Computed values

* RhRu6 in C2/m: HSE06 average volume per atom 13 Å³ per atom
* La2Ir4ZnGe3 in P-4m2, neutral La vacancy, 30-atom cell: r²SCAN mean outward NN displacement Δr around the defect -0.032 Å, largest displacement magnitude among host-lattice atoms 0.136 Å
* α-B, Be$_{B}$ defect (6-fold site), 8.33% Be doping: r²SCAN calculated widest band gap in the vicinity of the Fermi level 0.288 eV, calculated energy gap between occupied and unoccupied states 0.000 eV; vs lab value: undoped B (phase not stated): band gap = 1.53 eV (298 K)
* Ni9 Y1 Zr2 in R$\bar{3}$m: HISS average DOS within approximately ±0.4 eV of the Fermi level 0.510 states/eV per atom
* Ta4Rh5 in I4/mmm: PET-OMat-S (machine-learned potential) minimum optical phonon frequency ω$_{min}$ at the Γ point (imaginary modes negative) 82.48 1/cm
* F2 O6 P2 Zr1, Cl$_{F}$ defect in a sheet, 1 of 6 replaced: HISS (remark: doubtful) VBM depth below vacuum 9.7 eV
* Zn2Mo3O8 in P63mc, Ta substituting for Mo, 1 in 6: r²SCAN (remark: doubtful: this method may have relaxed the cell to another structure than the given one) average DOS within approximately ±0.4 eV of the Fermi level 0.159 states/eV per atom
* ordered HgSe$_{0.5}$S$_{0.5}$ in P2$_{1}$/m: r²SCAN+D3(BJ) (remark: doubtful) direction-averaged hole mass m$_{h}$ (harmonic mean) 0.736 m₀
* Ru5Pt in P-6m2: PET-OMAD-S (machine-learned potential) minimum optical phonon frequency ω$_{min}$ at the Γ point (imaginary modes negative) 73.28 1/cm
* Cr1 Mo1 N4 Ti2 in P3m1, (11$\bar{2}$0) slab, slab thickness = 4.2 Å: r²SCAN (remark: doubtful: it includes the strain energy of another functional's geometry) surface energy 2.4 J/m²
* N1 Ti3 Zn1 in Cmcm, P$_{N}$ defect, 1 of 6 replaced: r²SCAN a-axis lattice constant 3.136 Å, lattice constant b 10.59 Å, unit-cell edge length c 8.437 Å, average distance from the dopant site to its 6 nearest neighbors 2.310 Å, change in average atomic volume 3.764 %
* C2 Nb1 Si1 in Pmn2$_{1}$, (100) slab, slab thickness = 6.3 Å: HSE06 (remark: doubtful: it includes the strain energy of another functional's geometry) surface energy 1.9 J/m²
* Co3 Pd1 in P4/mmm, Co$_{Pd}^{0}$ defect, 32-atom cell, Pd-rich growth conditions: r²SCAN+rVV10 ΔE$_{f}$ 0.0 eV
* Ag4 Sc5 Si1 in P4/mmm: vdW-DF3-opt2 calculated electronic band gap 0.0 eV
* Al2 Ga6 N1 P7 in Cm, Al$_{i}^{0}$ defect, simulation box of 48 atoms: TM (remark: doubtful) net spin magnetisation per cell 0.499 μB, highest spin moment of any atom 0.035 μB
* I1 Mg1 Sb1 Se2 in C2/m, (010) slab, slab thickness = 8.1 Å: EV93 VBM depth below vacuum 5.4 eV